DFT results

Sr3CoC3P2N in Pm by r²SCAN+rVV10 => mixing energy relative to Sr$_{3}$CoC$_{3}$N$_{3}$ and Sr$_{3}$CoC$_{3}$P$_{3}$ in the P63/m structure 10.07 meV per atom